DFT results

Calculations on the band of the bend of CH bonded to two C and Hf (mixed with the C-C stretch of CH bonded to two C and Hf; the 3rd highest in wavenumber of 6 such; 2 modes per cell) at the reacting site before the step O-H* + (O)2Hf(C5H5)(NMe2)* → (O)3Hf(C5H5)* + HNMe2 (earlier: HfCp(NMe2)3 binds at O-H and loses NMe2 as HNMe2, then the grafted group loses NMe2 as HNMe2 to another O-H) on amorphous SiO2 with 4.1 OH per nm² (1.5 nm² cell) with rev-vdW-DF2 (remark: such values missed their lab check in r2SCAN+rVV10; one small patch, and a learned potential made the glass) yield a harmonic band position averaged over modes with intensities as weights of 1053 1/cm.